Calculated properties

formula	space group	case	functional	remark	result
Bi2 O9 Si3	P63/m	arsenic replacing silicon	r2SCAN with HSE06 band edges	-	(+/-) charge transition level above the VBM 3.09 eV; (+/-) charge transition level below the CBM 2.00 eV
wolframite-type ScNbO4	P2/c	Cr on Sc's site, in the growth that favours it most	r2SCAN with HSE06 band edges	-	defect formation energy of the +3 charge state for EF at the valence band edge -4.77 eV; defect formation energy of the +2 charge state for EF at the valence band edge -3.48 eV; defect formation energy of the +1 charge state for EF at the valence band edge -1.90 eV; defect formation energy of the 0 charge state for EF at the valence band edge 0.02 eV; defect formation energy of the -1 charge state for EF at the valence band edge 4.40 eV; defect formation energy of the -2 charge state for EF at the valence band edge 9.04 eV
La2 O4 Se1 Si1	Pbcm	magnesium replacing lanthanum, 4d position, fractional coordinates 0.38, 0.54, 0.25, optimal growth conditions for forming this defect	r2SCAN with HSE06 band edges	further charges may be stable	defect formation energy at mid-gap 0.25 eV
As2 Cs2 Si1	Ibam	(130) surface plane, terminated by Cs over As and CsAs, from the bulk band edges	DFT-HSE06	-	electron affinity 0.3 eV
alpha-strontium metasilicate	-	fluorine replacing oxygen, 8f lattice site located at 0.22, 0.41, 0.38	r2SCAN with HSE06 band edges	-	emission FWHM at 300 K for hole capture in charge state -1 0.90 eV
Cu4 Hf3 Si4	Immm	(121) surface plane, terminated by Cu over Si	DFT-r2SCAN	-	outward relaxation of surface Cu atoms relative to the slab center -0.12 Å
Mg3HgS4	P-43m	S on Hg's site	r2SCAN with HSE06 band edges	-	emission FWHM at 300 K for electron capture in charge state +1 0.50 eV
Al3 Ga1 N4	Pmn21	silicon replacing aluminum, 2a position with (x, y, z) = (0, 0.83, 0.5)	r2SCAN with HSE06 band edges	-	(+/0) charge transition level above the VBM 4.91 eV; (+/0) charge transition level below the CBM 0.06 eV